Relaxed structures from a DFT study of V on Si's site at the C core of the Frank partial of vacancy type in SiC (P63mc)

They can include metastable forms and reference structures, such as a clean host or a free molecule. Learned potentials proposed many of the starting structures, and made any amorphous part.

The defect in the dipole's cell (C360Si359V, net moment 1 μB), relaxed in r2SCAN:
720
Lattice="15.9459 -19.0004 0.0069 16.0182 19.0004 0.1043 0 0 12.3107" pbc="T T T"
Si 21.262 -10.877 0.045
C 15.936 -9.073 0.031
Si 19.472 -8.431 0.05
C 14.196 -6.488 0.048
C 21.252 -8.99 0.053
C 19.48 -6.543 0.072
Si 15.982 -5.929 0.067
Si 21.236 -5.863 0.075
C 16.03 -4.058 0.103
C 21.252 -3.997 0.094
C 10.712 -3.716 0.062
Si 17.794 -3.436 0.109
Si 12.549 -3.339 0.099
C 17.871 -1.564 0.149
C 8.989 2.878 0.121
Si 21.248 3.989 0.146
C 10.69 5.61 0.115
Si 7.117 5.761 0.067
C 21.275 5.85 0.106
C 16.01 5.93 0.122
Si 12.459 6.378 0.117
Si 17.77 6.571 0.115
C 7.126 7.665 0.064
C 12.469 8.255 0.096
C 17.768 8.463 0.091
Si 10.661 8.686 0.086
Si 15.992 9.079 0.091
C 10.664 10.566 0.065
C 12.688 -1.512 0.181
Si 10.977 -0.873 0.22
Si 16.131 -0.935 0.158
Si 21.357 -0.913 0.15
C 16.122 0.93 0.19
Si 14.386 1.55 0.202
Si 19.538 1.551 0.22
C 14.292 3.41 0.159
C 19.491 3.421 0.155
Si 10.736 3.753 0.15
Si 16.031 4.057 0.15
C 11.029 0.918 0.28
C 21.274 0.916 0.303
Si 9.207 1.034 0.356
V 6.504 0.313 1.176
C 25.258 0.461 1.346
C 8 -3.344 1.406
C 2.629 -2.909 1.45
Si 4.464 -2.296 1.428
C 4.473 -0.377 1.383
Si 0.791 0.324 1.431
C 16.784 -16.751 1.474
C 18.618 -14.195 1.525
C 13.233 -14.038 1.502
Si 15.032 -13.488 1.516
C 15.042 -11.569 1.544
C 9.731 -11.1 1.518
Si 13.286 -10.823 1.537
C 7.945 -8.392 1.501
Si 11.515 -8.15 1.538
C 6.164 -5.683 1.479
Si 7.971 -5.242 1.462
Si 24.227 -1.103 1.54
C 30.892 -0.305 1.54
Si 27.186 0.531 1.48
C 6.365 2.421 1.511
Si 2.668 2.88 1.478
Si 20.403 -13.503 1.555
C 20.4 -11.576 1.577
Si 18.606 -10.991 1.564
C 18.597 -9.092 1.582
C 13.266 -8.931 1.554
C 23.925 -8.742 1.602
Si 16.829 -8.455 1.577
Si 22.118 -8.301 1.597
C 16.844 -6.566 1.603
C 22.118 -6.434 1.611
C 11.521 -6.268 1.555
Si 18.609 -5.935 1.614
Si 13.34 -5.833 1.589
Si 23.866 -5.709 1.601
C 18.646 -4.062 1.641
C 13.398 -3.984 1.634
C 23.844 -3.889 1.598
Si 15.181 -3.418 1.647
Si 20.396 -3.403 1.642
Si 9.812 -3.023 1.599
Si 25.497 -2.975 1.593
C 29.11 -2.933 1.568
C 27.365 2.521 1.564
Si 29.188 3.026 1.577
Si 8.036 3.354 1.634
Si 23.877 3.799 1.577
C 8.039 5.249 1.62
C 23.932 5.645 1.588
Si 25.754 6.002 1.602
Si 9.78 6.111 1.646
Si 20.414 6.507 1.643
C 9.799 7.99 1.628
Si 7.982 8.381 1.607
C 15.123 8.423 1.634
C 20.417 8.389 1.621
Si 23.994 8.72 1.609
Si 13.33 8.943 1.631
Si 18.655 9.076 1.625
C 13.32 10.842 1.608
C 18.641 10.974 1.607
Si 11.511 11.301 1.602
Si 22.201 11.41 1.603
Si 16.858 11.633 1.605
C 11.496 13.216 1.59
C 16.841 13.553 1.584
Si 13.218 14.089 1.582
Si 18.638 14.173 1.579
Si 14.973 16.755 1.557
C 15.273 -1.553 1.694
C 20.489 -1.543 1.683
Si 13.546 -0.916 1.717
Si 18.73 -0.936 1.692
C 13.558 0.926 1.748
C 18.694 0.928 1.749
Si 16.956 1.562 1.728
C 11.677 3.323 1.7
C 16.894 3.438 1.693
C 22.091 3.359 1.689
Si 13.409 3.991 1.693
Si 18.64 4.055 1.689
C 13.371 5.842 1.661
C 18.64 5.931 1.657
Si 15.125 6.537 1.657
C 9.922 -1.182 1.771
Si 11.817 1.508 1.796
Si 22.166 1.514 1.881
C 8.701 -0.095 2.031
C 7.311 -0.645 2.634
Si 24.478 1.275 2.832
Si 7.182 -2.564 2.913
Si 3.564 0.299 2.92
C 14.041 -16.691 3.007
Si 15.875 -16.097 3.018
Si 12.382 -13.298 3.045
Si 8.848 -7.856 3.041
C 8.834 -5.96 3.02
Si 5.31 -4.957 3.011
C 5.344 -3.018 2.976
C 1.709 -0.323 2.965
C 28.058 -0.269 3.042
C 3.591 2.243 3.008
Si 5.404 2.95 3.04
C 15.913 -14.171 3.051
Si 17.713 -13.553 3.067
C 17.717 -11.633 3.097
C 12.384 -11.385 3.071
Si 15.942 -10.968 3.089
Si 21.262 -10.877 3.126
Si 10.637 -10.572 3.06
C 15.935 -9.072 3.109
C 21.251 -8.99 3.131
C 10.601 -8.681 3.07
Si 14.178 -8.366 3.1
Si 19.472 -8.43 3.128
Si 24.799 -8.037 3.142
C 14.196 -6.488 3.126
C 19.481 -6.543 3.149
C 24.8 -6.167 3.139
Si 15.982 -5.929 3.144
Si 10.66 -5.576 3.092
Si 26.522 -5.266 3.135
C 10.707 -3.709 3.139
Si 22.991 -3.315 3.137
C 26.493 -3.337 3.129
Si 28.158 -2.333 3.102
C 23.154 -1.419 3.111
Si 29.96 0.356 3.076
C 24.698 3.093 3.094
Si 26.544 3.324 3.112
C 5.375 4.904 3.096
C 26.601 5.247 3.136
Si 7.116 5.762 3.148
Si 23.074 6.328 3.139
C 7.126 7.666 3.145
C 23.076 8.201 3.146
C 10.664 10.566 3.144
C 21.303 10.842 3.144
C 15.974 10.981 3.148
Si 14.175 11.553 3.143
Si 19.537 11.583 3.142
C 14.147 13.494 3.124
C 19.526 13.501 3.122
Si 15.929 14.188 3.119
C 15.902 16.117 3.099
Si 17.728 16.751 3.086
Si 21.236 -5.863 3.153
C 16.03 -4.058 3.18
C 21.253 -3.997 3.172
Si 17.794 -3.436 3.186
Si 12.546 -3.338 3.175
C 17.87 -1.563 3.226
Si 16.13 -0.935 3.234
Si 21.358 -0.913 3.228
C 8.984 2.876 3.192
C 14.292 3.41 3.236
C 19.491 3.421 3.232
Si 10.731 3.752 3.227
Si 21.248 3.989 3.224
Si 16.031 4.056 3.228
C 10.689 5.61 3.192
C 21.275 5.85 3.184
C 16.009 5.93 3.2
Si 12.458 6.377 3.196
Si 17.77 6.571 3.192
C 12.469 8.255 3.174
C 17.768 8.462 3.169
Si 10.661 8.686 3.165
Si 21.32 8.953 3.156
Si 15.991 9.078 3.169
C 12.676 -1.51 3.252
Si 10.96 -0.874 3.295
C 16.12 0.93 3.266
Si 14.384 1.55 3.277
Si 19.538 1.551 3.298
C 11.019 0.914 3.352
C 21.274 0.916 3.38
Si 9.2 1.033 3.454
Si 6.305 0.247 4.299
C 4.474 -0.359 4.439
C 25.258 0.461 4.424
Si 7.971 -5.241 4.545
C 8 -3.342 4.492
C 2.626 -2.903 4.526
Si 4.454 -2.311 4.501
Si 0.785 0.324 4.508
C 16.782 -16.752 4.552
C 18.616 -14.196 4.604
C 13.233 -14.038 4.58
Si 15.032 -13.488 4.593
Si 20.401 -13.502 4.635
C 15.042 -11.569 4.622
C 9.73 -11.101 4.596
Si 18.605 -10.991 4.643
Si 13.286 -10.823 4.614
C 13.266 -8.931 4.632
C 7.945 -8.392 4.58
Si 11.514 -8.149 4.615
C 11.521 -6.267 4.631
C 6.164 -5.683 4.557
C 29.109 -2.933 4.646
Si 24.227 -1.102 4.618
C 30.889 -0.306 4.62
Si 27.185 0.531 4.558
C 6.34 2.299 4.564
C 27.365 2.521 4.641
Si 2.665 2.88 4.551
Si 14.971 16.755 4.634
C 20.398 -11.576 4.659
C 18.597 -9.092 4.66
C 23.925 -8.743 4.68
Si 16.829 -8.455 4.655
Si 22.118 -8.302 4.675
C 16.844 -6.566 4.68
C 22.118 -6.434 4.689
Si 18.61 -5.935 4.691
Si 13.34 -5.833 4.666
Si 23.866 -5.709 4.679
C 18.646 -4.062 4.719
C 13.397 -3.983 4.71
C 23.844 -3.889 4.676
Si 15.181 -3.418 4.723
Si 20.396 -3.403 4.719
Si 9.814 -3.018 4.683
Si 25.497 -2.975 4.671
Si 29.188 3.026 4.655
Si 8.034 3.314 4.709
Si 23.877 3.799 4.655
C 8.028 5.224 4.697
C 23.932 5.645 4.666
C 13.371 5.841 4.739
C 18.64 5.931 4.735
Si 25.754 6.002 4.679
Si 9.776 6.101 4.723
Si 15.125 6.536 4.735
Si 20.414 6.507 4.721
C 9.797 7.985 4.706
Si 7.982 8.38 4.686
C 15.123 8.422 4.712
C 20.417 8.389 4.7
Si 23.994 8.72 4.686
Si 13.33 8.943 4.709
Si 18.655 9.076 4.703
C 13.32 10.842 4.686
C 18.641 10.974 4.685
Si 11.511 11.301 4.68
Si 22.201 11.409 4.681
Si 16.858 11.633 4.682
C 11.496 13.216 4.668
C 16.84 13.555 4.662
Si 13.218 14.089 4.66
Si 18.638 14.172 4.656
C 15.271 -1.553 4.769
C 20.489 -1.543 4.76
Si 13.541 -0.916 4.791
Si 18.73 -0.936 4.769
C 13.557 0.926 4.822
C 18.693 0.928 4.826
Si 16.956 1.562 4.804
C 11.675 3.319 4.775
C 16.894 3.438 4.77
C 22.091 3.359 4.767
Si 13.408 3.989 4.769
Si 18.64 4.055 4.766
C 9.938 -1.182 4.868
Si 11.815 1.504 4.869
Si 22.166 1.514 4.958
C 8.754 -0.068 5.107
C 7.274 -0.557 5.659
Si 24.478 1.275 5.91
C 5.345 -3.006 6.05
Si 7.178 -2.516 5.974
C 1.714 -0.325 6.04
Si 3.557 0.306 6.007
C 14.041 -16.692 6.086
Si 15.874 -16.098 6.096
C 15.913 -14.172 6.129
Si 17.712 -13.554 6.145
Si 12.382 -13.298 6.123
C 12.384 -11.385 6.149
Si 10.637 -10.571 6.138
C 10.601 -8.681 6.148
Si 8.848 -7.856 6.119
C 8.835 -5.959 6.098
Si 5.313 -4.952 6.088
C 28.058 -0.269 6.12
C 3.584 2.239 6.086
Si 5.398 2.915 6.113
C 17.716 -11.635 6.175
Si 15.942 -10.969 6.167
Si 21.263 -10.879 6.204
C 15.936 -9.073 6.187
C 21.253 -8.992 6.21
Si 14.179 -8.366 6.178
Si 19.473 -8.431 6.205
Si 24.799 -8.038 6.22
C 14.197 -6.488 6.202
C 19.481 -6.544 6.227
C 24.8 -6.167 6.217
Si 15.982 -5.929 6.222
Si 21.236 -5.863 6.231
Si 10.662 -5.576 6.17
Si 26.522 -5.266 6.213
C 21.252 -3.997 6.25
C 10.71 -3.711 6.217
Si 22.991 -3.315 6.214
C 26.493 -3.337 6.207
Si 28.158 -2.333 6.18
C 23.154 -1.419 6.189
Si 29.96 0.356 6.155
C 24.698 3.092 6.172
Si 26.544 3.324 6.19
C 5.381 4.878 6.163
C 26.601 5.247 6.214
Si 7.116 5.751 6.224
Si 23.074 6.327 6.217
C 7.126 7.658 6.222
C 23.076 8.201 6.224
C 17.768 8.462 6.247
Si 10.66 8.683 6.242
Si 21.32 8.953 6.234
Si 15.991 9.078 6.246
C 10.664 10.565 6.221
C 21.303 10.843 6.223
C 15.974 10.981 6.225
Si 14.175 11.553 6.221
Si 19.538 11.585 6.22
C 14.147 13.494 6.202
C 19.528 13.505 6.199
Si 15.929 14.188 6.197
C 15.903 16.117 6.177
Si 17.727 16.75 6.166
C 16.031 -4.058 6.256
Si 17.794 -3.437 6.263
Si 12.549 -3.338 6.253
C 17.871 -1.564 6.302
C 12.688 -1.512 6.333
Si 16.131 -0.935 6.309
Si 21.357 -0.913 6.306
C 16.121 0.93 6.341
C 8.986 2.866 6.273
C 14.291 3.409 6.312
C 19.491 3.421 6.31
Si 10.732 3.747 6.304
Si 21.248 3.989 6.301
Si 16.031 4.056 6.305
C 10.688 5.605 6.269
C 21.275 5.85 6.262
C 16.009 5.929 6.277
Si 12.457 6.376 6.273
Si 17.77 6.57 6.27
C 12.468 8.254 6.252
Si 10.976 -0.873 6.378
C 11.038 0.916 6.436
Si 14.385 1.55 6.352
Si 19.537 1.551 6.375
C 21.274 0.916 6.458
Si 9.219 1.025 6.539
Si 6.344 0.235 7.376
C 4.489 -0.357 7.51
C 25.258 0.461 7.502
C 16.783 -16.753 7.631
C 6.167 -5.678 7.633
Si 7.972 -5.229 7.617
C 8.001 -3.321 7.559
C 2.629 -2.902 7.604
Si 4.458 -2.308 7.58
Si 0.79 0.324 7.589
Si 27.185 0.531 7.636
C 6.347 2.288 7.642
Si 2.664 2.878 7.633
C 18.617 -14.199 7.681
C 13.233 -14.038 7.658
Si 15.031 -13.488 7.671
Si 20.406 -13.516 7.71
C 15.042 -11.57 7.7
C 20.401 -11.585 7.733
C 9.73 -11.1 7.673
Si 18.607 -10.994 7.72
Si 13.286 -10.823 7.692
C 18.598 -9.094 7.738
C 13.267 -8.931 7.709
Si 16.83 -8.456 7.733
C 7.945 -8.392 7.656
Si 11.515 -8.15 7.692
C 11.523 -6.269 7.708
Si 13.341 -5.834 7.743
Si 25.497 -2.975 7.748
C 29.11 -2.933 7.723
Si 24.227 -1.102 7.695
C 30.893 -0.306 7.697
C 27.365 2.521 7.719
Si 29.188 3.026 7.733
Si 23.877 3.799 7.732
C 23.932 5.645 7.744
C 11.496 13.215 7.745
C 16.842 13.556 7.74
Si 13.218 14.089 7.737
Si 18.64 14.173 7.734
Si 14.973 16.755 7.713
C 23.925 -8.745 7.757
Si 22.119 -8.302 7.753
C 16.844 -6.566 7.758
C 22.118 -6.434 7.766
Si 18.61 -5.935 7.769
Si 23.866 -5.709 7.757
C 18.646 -4.062 7.796
C 13.401 -3.985 7.787
C 23.844 -3.889 7.754
Si 15.184 -3.418 7.8
Si 20.396 -3.403 7.797
Si 9.819 -3.017 7.759
C 15.279 -1.554 7.846
C 20.489 -1.543 7.838
Si 18.729 -0.937 7.846
Si 8.035 3.309 7.787
C 16.894 3.438 7.848
C 22.091 3.359 7.844
Si 13.409 3.99 7.847
Si 18.64 4.055 7.844
C 8.028 5.22 7.775
C 13.371 5.841 7.816
C 18.64 5.93 7.813
Si 25.754 6.002 7.757
Si 9.776 6.099 7.801
Si 15.125 6.536 7.812
Si 20.414 6.507 7.798
C 9.797 7.982 7.783
Si 7.982 8.377 7.762
C 15.123 8.423 7.789
C 20.417 8.389 7.777
Si 23.993 8.72 7.764
Si 13.329 8.942 7.786
Si 18.655 9.077 7.781
C 13.32 10.842 7.764
C 18.642 10.975 7.763
Si 11.511 11.3 7.758
Si 22.203 11.412 7.758
Si 16.858 11.633 7.76
C 9.952 -1.184 7.948
Si 13.554 -0.917 7.868
C 13.568 0.925 7.902
C 18.693 0.928 7.903
Si 11.83 1.507 7.948
Si 16.955 1.562 7.882
C 11.678 3.321 7.854
Si 22.165 1.514 8.036
C 8.762 -0.082 8.189
C 7.291 -0.567 8.74
Si 24.477 1.275 8.987
C 5.35 -3.005 9.127
Si 7.186 -2.517 9.057
C 1.723 -0.324 9.118
Si 3.572 0.304 9.088
C 14.041 -16.691 9.163
Si 15.875 -16.098 9.175
C 15.913 -14.172 9.206
Si 17.712 -13.555 9.223
Si 12.382 -13.298 9.201
C 12.384 -11.385 9.226
Si 15.942 -10.969 9.244
Si 10.637 -10.571 9.215
C 10.602 -8.681 9.225
Si 8.848 -7.856 9.194
C 8.837 -5.959 9.171
Si 10.665 -5.579 9.245
Si 5.315 -4.95 9.166
C 28.059 -0.269 9.197
Si 29.961 0.356 9.232
C 3.589 2.237 9.166
Si 5.404 2.906 9.195
C 24.697 3.093 9.25
C 5.384 4.873 9.242
Si 17.731 16.751 9.246
C 17.716 -11.635 9.251
Si 21.264 -10.88 9.279
C 15.936 -9.073 9.264
C 21.253 -8.992 9.286
Si 14.179 -8.367 9.256
Si 19.473 -8.432 9.283
Si 24.799 -8.038 9.297
C 14.197 -6.488 9.281
C 19.481 -6.544 9.305
C 24.8 -6.167 9.294
Si 15.982 -5.929 9.3
Si 21.236 -5.863 9.308
Si 26.522 -5.266 9.291
C 16.031 -4.058 9.335
C 21.252 -3.997 9.327
C 10.717 -3.716 9.29
Si 17.794 -3.437 9.342
Si 12.554 -3.34 9.329
Si 22.991 -3.315 9.292
C 26.493 -3.336 9.284
Si 28.159 -2.332 9.257
C 23.154 -1.419 9.266
Si 26.544 3.325 9.268
C 26.601 5.247 9.292
C 10.689 5.606 9.347
Si 7.116 5.75 9.301
C 21.275 5.85 9.339
Si 23.074 6.328 9.295
Si 17.77 6.571 9.348
C 7.126 7.657 9.299
C 23.076 8.201 9.301
C 12.468 8.254 9.329
C 17.768 8.463 9.324
Si 10.66 8.683 9.319
Si 21.321 8.954 9.312
Si 15.992 9.079 9.324
C 10.664 10.565 9.299
C 21.304 10.844 9.3
C 15.975 10.982 9.303
Si 14.175 11.553 9.298
Si 19.539 11.586 9.298
C 14.148 13.495 9.279
C 19.53 13.506 9.277
Si 15.93 14.189 9.276
C 15.905 16.118 9.255
C 17.872 -1.564 9.381
C 12.703 -1.515 9.407
Si 10.998 -0.875 9.449
Si 16.132 -0.935 9.39
Si 21.357 -0.913 9.383
C 16.122 0.93 9.422
Si 14.387 1.549 9.433
C 8.988 2.864 9.352
C 14.292 3.409 9.391
C 19.491 3.421 9.388
Si 10.734 3.748 9.382
Si 21.248 3.989 9.379
Si 16.031 4.056 9.383
C 16.01 5.929 9.355
Si 12.458 6.376 9.35
C 11.05 0.916 9.51
C 21.273 0.916 9.535
Si 19.537 1.551 9.453
Si 9.235 1.024 9.609
Si 6.361 0.219 10.479
C 8.013 -3.341 10.632
C 4.506 -0.361 10.594
C 25.258 0.461 10.579
C 16.785 -16.752 10.708
C 13.233 -14.038 10.735
Si 15.032 -13.488 10.749
C 7.946 -8.391 10.733
C 6.168 -5.679 10.711
Si 7.976 -5.238 10.692
C 2.632 -2.901 10.682
Si 4.465 -2.309 10.66
Si 0.794 0.324 10.667
Si 27.186 0.531 10.713
C 6.356 2.29 10.736
Si 2.669 2.877 10.715
C 18.618 -14.198 10.758
Si 20.403 -13.507 10.784
C 15.042 -11.569 10.777
C 20.399 -11.579 10.807
C 9.731 -11.1 10.751
Si 18.606 -10.992 10.796
Si 13.286 -10.823 10.77
C 18.597 -9.092 10.815
C 13.267 -8.931 10.787
C 23.925 -8.743 10.834
Si 16.829 -8.455 10.81
Si 22.118 -8.302 10.83
Si 11.515 -8.15 10.77
C 16.844 -6.566 10.836
C 22.118 -6.434 10.844
C 11.522 -6.269 10.787
Si 18.61 -5.935 10.846
Si 13.34 -5.834 10.822
Si 23.866 -5.709 10.834
C 23.843 -3.889 10.831
Si 9.829 -3.027 10.831
Si 25.497 -2.975 10.826
C 29.11 -2.932 10.801
Si 24.227 -1.102 10.773
C 30.894 -0.305 10.774
C 27.365 2.521 10.797
Si 29.188 3.026 10.811
Si 23.877 3.799 10.81
C 23.932 5.645 10.822
Si 25.754 6.002 10.835
Si 7.982 8.379 10.839
Si 23.994 8.72 10.841
C 13.32 10.842 10.841
C 18.642 10.975 10.84
Si 11.511 11.301 10.835
Si 22.202 11.412 10.836
Si 16.859 11.634 10.838
C 11.497 13.216 10.823
C 16.843 13.556 10.818
Si 13.218 14.089 10.815
Si 18.641 14.174 10.812
Si 14.974 16.756 10.791
C 18.646 -4.062 10.874
C 13.399 -3.984 10.867
Si 15.183 -3.418 10.88
Si 20.396 -3.403 10.875
C 15.277 -1.554 10.927
C 20.489 -1.543 10.916
Si 18.73 -0.937 10.925
Si 8.038 3.315 10.867
C 11.679 3.322 10.933
C 16.894 3.438 10.926
C 22.091 3.359 10.922
Si 13.41 3.991 10.925
Si 18.64 4.055 10.922
C 8.029 5.224 10.853
C 13.372 5.841 10.894
C 18.64 5.931 10.89
Si 9.777 6.101 10.878
Si 15.126 6.537 10.89
Si 20.414 6.507 10.876
C 9.797 7.984 10.861
C 15.123 8.423 10.867
C 20.417 8.389 10.854
Si 13.33 8.943 10.863
Si 18.655 9.077 10.858
C 9.985 -1.196 11.005
Si 13.55 -0.917 10.95
C 13.564 0.925 10.983
C 18.693 0.928 10.982
Si 11.826 1.508 11.028
Si 16.956 1.562 10.961
Si 22.166 1.514 11.113
C 8.797 -0.127 11.242
C 7.388 -0.631 11.768
Si 7.192 -2.533 12.124
Si 24.478 1.275 12.065
C 14.041 -16.691 12.24
Si 5.315 -4.949 12.243
C 5.353 -3.007 12.206
C 1.722 -0.323 12.194
Si 3.591 0.298 12.182
C 3.596 2.242 12.245
Si 15.875 -16.097 12.252
C 15.914 -14.171 12.283
Si 17.713 -13.553 12.3
Si 12.382 -13.298 12.278
C 17.717 -11.633 12.329
C 12.384 -11.385 12.304
Si 15.942 -10.968 12.322
Si 10.637 -10.571 12.293
C 10.602 -8.681 12.303
Si 14.178 -8.366 12.333
Si 8.848 -7.857 12.273
C 8.836 -5.96 12.251
Si 10.663 -5.579 12.326
Si 28.159 -2.332 12.335
C 23.154 -1.419 12.344
C 28.059 -0.269 12.274
Si 29.961 0.356 12.309
Si 5.408 2.939 12.28
C 24.697 3.093 12.327
Si 26.544 3.325 12.345
C 5.377 4.899 12.313
C 15.905 16.118 12.332
Si 17.733 16.752 12.325
Si 24.799 -8.037 12.374
C 24.8 -6.167 12.372
Si 26.522 -5.266 12.368
Si 22.991 -3.315 12.37
C 26.493 -3.336 12.362
C 26.601 5.247 12.369
Si 23.074 6.328 12.372
C 23.076 8.202 12.379
Si 21.321 8.954 12.389
C 21.304 10.843 12.377
C 15.974 10.981 12.38
Si 14.175 11.554 12.376
Si 19.539 11.586 12.375
C 14.148 13.495 12.357
C 19.53 13.505 12.355
Si 15.93 14.189 12.353
